- low-density a-InGaZnO<sub>4</sub> (ρ = 5.53 g/cm³), In atom (bonded to 6 O at 2.08 to 2.37 Å), quenched structure 7, no defects: r²SCAN (remark: such values missed their lab check, which had only other elements; a learned potential made the glass) C_Q(¹¹⁵In) -281 MHz, η (EFG) 0.17